Pd2InSb (Pmn21), (100) surface, 5.9 Å film
functional: PBE
work function: 4.30 eV

BaTl2 (11-20) (P63/mmc), 5.2 Å slab
functional: PBEsol
work function: 3.31 eV

CoAg2Cu (C2/m), (010) surface, 4.0 Å film
functional: PW91
work function: 4.16 eV

Ta2NbC3 (001) (Immm), 14.1 Å slab
functional: PBE
work function: 4.20 eV